DFT results

compound	space group	method	result
AgZnGaTe3	Cm	r2SCAN+rVV10	density 5.87 g/cm^3; energy relative to the most stable decomposition products 17 meV atom⁻¹; E_coh 2.93 eV/atom
Cu2HgSiSe2S2	C2	r2SCAN	volume 21 A^3/atom